{"formula": "AlB2-type hafnium diboride (11-22)", "xc": "r²SCAN", "E_surf [J/m^2]": 3.2}
{"formula": "tetragonal In2Au6Cu (201)", "sg": "P42/mnm, no. 136", "xc": "r²SCAN", "E_surf [J/m^2]": 0.8}